According to r2SCAN meta-GGA, Ba2Fe2Rh2SbAs3 (C2) has a lowest optical-branch frequency at the BZ center (negative for an imaginary mode) of 69.74 1/cm.